Computed values

HSE06 hybrid DFT predicts that IrPt₂Al₂ (P-3m1) has an E_f of -0.95 eV/atom.
GGA-PBEsol predicts that MgLaZn₂Ga (I-4m2) has an E_f of -0.37 eV/atom.
MS1 gives KRbAl₂O₄ (I-4) an effective mass of electrons of 0.41 m0.
r2SCAN+SOC gives Zr₂NbC₂ (C2/c) (at the lattice parameters of Ta₂NbC₂) a calculated E_gap of 0.00 eV.